DFT results

r2SCAN predicts that rhombohedral Ta2Cr3Si (space group #166) (remark: metallic, and in good metals electrons carry most of the heat) has a K/μ of 1.76, a longitudinal sound velocity vL of 6.35 km/s, a transverse acoustic velocity of 3.61 km/s, a mean sound speed of 4.01 km/s, a Debye characteristic temperature of 500 K and an amorphous limit of the lattice thermal conductivity of 1.3 W/mK. r2SCAN predicts that tetragonal NiRhIr (space group #107) has a formation enthalpy of 0.04 eV per atom. r2SCAN+rVV10 gives monoclinic Y4SiI5 (space group #12) a formation enthalpy of -1.38 eV per atom. r2SCAN+rVV10 shifted to the HSE06 gap gives monoclinic Rb3Sr2PaTe6 (space group #12) a refractive index extrapolated to infinite wavelength of 2.30, an electronic dielectric constant of 5.29, an index of refraction at 589 nm of 2.56, a zero-frequency electronic birefringence Δn(0) of 0.074, an optical anisotropy Δn (589 nm) of 0.137 and a direct absorption onset at α = 1 μm⁻¹ of 2.57 eV. r2SCAN gives orthorhombic HfNb2In (space group #44) an electron occupation of the 5p subshell per indium atom of 2.3 and a band center ε_5p − EF of occupied In states of -2.57 eV. r2SCAN gives cubic Ba2IrPdZn6 (space group #225) an electron occupation of the 3d subshell per zinc atom of 10 and a band center ε_3d − EF of occupied Zn states of -7.12 eV. r2SCAN gives orthorhombic Y2NiPd (space group #26) (remark: metallic, and in good metals electrons carry most of the heat) a K/μ of 3.56, a longitudinal sound velocity vL of 4.19 km/s, a transverse acoustic velocity of 1.89 km/s, a mean sound speed of 2.14 km/s, a Debye characteristic temperature of 230 K and an amorphous limit of the lattice thermal conductivity of 0.58 W/mK. r2SCAN+rVV10 gives orthorhombic CaLaCuTeSe2 (space group #63) an electron occupation of the 5d subshell per lanthanum atom of 1.9, an electron occupation of the 4f subshell per lanthanum atom of 0.2, a band center ε_4f − E_VBM of occupied La states of -1.52 eV, an electron occupation of the 3d subshell per copper atom of 9.8, a band center ε_3d − E_VBM of occupied Cu states of -2.07 eV and an electron occupation of the 5s subshell per tellurium atom of 1.8. r2SCAN gives monoclinic SnNbF6 (space group #12) a magnetic moment on the niobium atom of 0.49 Bohr magnetons. r2SCAN predicts that Sc3Ni2PdSn3 (space group P-62m) has an abs(CQ) for Ni of 8.82 MHz, a position of the highest-frequency peak in the nickel NQR spectrum of 4.41 MHz, a Pd-site Vzz of 7.33 ×10²¹ V/m², an asymmetry parameter η of the Pd EFG tensor of 0.00, an abs(CQ) for Pd of 117 MHz and a position of the highest-frequency peak in the palladium NQR spectrum of 35.1 MHz. r2SCAN predicts that DyTi2Ga4 (space group I4/mmm) has a largest sphere-integrated spin magnetic moment (4f moments omitted) of 0.76 Bohr magnetons. r2SCAN+U gives monoclinic V3(PO4)2 (space group #14) a me* at 5° from the ab-plane normal of 0.69 m_0, an electron mass 5° off the a-axis of 0.88 m_0 and an effective electron mass in the b direction of 0.98 m_0. r2SCAN gives orthorhombic La3Pd2Al9 (space group #71) an elastic tensor component C44 of 62.2 GPa, an elastic tensor component C55 of 71.5 GPa and an elastic tensor component C66 of 57.1 GPa. r2SCAN+rVV10 predicts that monoclinic K3PaGe2Se6 (space group #12) has an energy above the convex hull of 31 meV atom⁻¹, a cohesive energy (E_coh) of 3.97 eV per atom, a density ρ of 4.80 g/cm³ and a heat of formation with spin-orbit effects included of -1.143 eV per atom. r2SCAN gives orthorhombic HfAlB4 (space group #71) an unscreened intraband plasma energy of 5.88 eV, a lowest of the three principal unscreened plasma energies of 4.43 eV, a lowest-energy plasmon of 21.10 eV, a total solar absorptance of an opaque surface of 45 %, a visible light transmission (VLT) through a 10 nm film of 25 % and a width of the energy range where the principal components of Re ε differ in sign of 0.00 eV. r2SCAN gives monoclinic Y6BiSe3S2 (space group #12) an Y–S nearest-neighbor distance of 2.74 Å, an Y–Se nearest-neighbor distance of 2.81 Å and an Y–Bi nearest-neighbor distance of 3.00 Å. r2SCAN gives monoclinic Cu8AuAl2 (space group #12) a formation enthalpy of -0.12 eV per atom. r2SCAN predicts that Bi7Nb3O18 (space group P1) has a density ρ of 8.20 g/cm³. HSE06 gives trigonal PdAu2Te6 (space group #162) a theoretical bandgap of 0.00 eV. r2SCAN predicts that UOs3B2 (space group P6/mmm) has a mean Bader basin volume V_Bader of U of 17.9 Å^3, a mean Bader basin volume V_Bader of Os of 15.7 Å^3 and a mean Bader basin volume V_Bader of B of 7.0 Å^3. r2SCAN predicts that rhombohedral ScHf2Zr (space group #160) has an average Bader charge of Hf of -0.66 e and an average Bader charge of Zr of 0.42 e. r2SCAN predicts that monoclinic LaAu3Ge (space group #8) has a volume-normalized absorption cross section of a small nanosphere in water (400–700 nm) of 23 μm²/μm³ and a volume-normalized absorption cross section of a small nanosphere in water (700–1350 nm) of 4.1 μm²/μm³. r2SCAN predicts that tetragonal InSn3 (space group #139) has an electron occupation of the 5s subshell per indium atom of 1.4, a band center ε_5s − EF of occupied In states of -4.48 eV, an electron occupation of the 5p subshell per indium atom of 1.7, a band center ε_5p − EF of occupied In states of -4.32 eV, an electron occupation of the 5s subshell per tin atom of 1.7 and a band center ε_5s − EF of occupied Sn states of -6.48 eV. r2SCAN+U predicts that rhombohedral CuCo2Fe3(PO4)6 (space group #146) has a P–O nearest-neighbor distance of 1.51 Å, a Fe–O nearest-neighbor distance of 1.90 Å, a Cu–O nearest-neighbor distance of 1.91 Å and a Co–O nearest-neighbor distance of 2.04 Å.